Calculated properties

compound; symmetry; case; method; result
Au3CuIn; No. 59; (100) slab, 8.3 Å film; HISS; work function 4.5 eV
ZnS (zinc(II) sulfide); No. 156; point defect Ta_Zn (site 2 of 8), 1 in 24; r²SCAN+D3(BJ)-ATM; substitution energy 3.5 eV